AlWO4 (C2/m)
functional: r²SCAN
theoretical density: 7.69 g cm⁻³
energy relative to competing phases: -16 meV/atom
E_coh: 6.53 eV atom⁻¹
experimental value: density 7.69 g/cm³ (single crystal)

alpha-ThSi2-type LaSi2
functional: r²SCAN
shear modulus of elasticity: 42 GPa
elastic modulus: 108 GPa

(01-1) Cs5KTi2O7 surface (P-1)
functional: r²SCAN
surface energy γ: 0.31 J/m^2

Ir2Ga2Si (P-3m1)
functional: GGA-PBEsol
cell volume per atom: 15.1 Å³ per atom

ReAlSi (I4mm), temperature: 300
functional: r2SCAN+rVV10
r2SCAN-BTE phonon thermal conductivity at 300 K, maximised over all directions: 25.61 W/mK
average LTC at 300 K excluding isotope scattering, from r2SCAN Boltzmann transport calculations: 25.35 W/mK
4ph scattering rate Γ_4ph normalised by the total rate for heat-carrying modes at 300 K (BTE with r2SCAN force constants): 2.1 %
phonon mean free path at which the normalized cumulative κL reaches 0.5 (BTE with r2SCAN, T = 300 K): 69.8 nm
BTE-calculated LTC along the a axis at 300 K using r2SCAN: 25.61 W/mK
κph(300 K) parallel to b from the Peierls–Boltzmann equation at the r²SCAN level: 25.61 W/mK

Zr4Ni4GaGe2As (I-42m)
functional: r²SCAN
formation energy from the elements: -0.86 eV atom⁻¹

(10-10) Sc3PbBiTe surface (P63mc)
functional: r2SCAN+rVV10
surface energy γ: 0.94 J/m^2

(110) Mg3Ag surface (Pm-3m)
functional: GGA-PBEsol
electron work function: 3.87 eV

ordered Zr0.5Ti0.5 (P-6m2)
functional: r²SCAN
current spin polarization P (majority minus minority): -11 %
smallest principal value of the plasma frequency tensor: 2.57 eV
largest principal value of the plasma frequency tensor: 2.83 eV
resistivity–MFP product: 18.5 10⁻¹⁶ Ω m²
(ρλ)_min (best transport axis): 17.3 10⁻¹⁶ Ω m²
resistivity–mean free path product along the least favorable axis: 21.4 10⁻¹⁶ Ω m²

Cs3SrSiS4I (P21/c)
functional: r²SCAN
theoretical density: 3.57 g cm⁻³
E_coh: 3.79 eV atom⁻¹

CsPrCuTe3 (Cmcm), (152) surface
functional: r2SCAN+rVV10
electron work function: 4.47 eV

ThScGe2 (Pmmn)
functional: r²SCAN
calculated energy band gap: 0.00 eV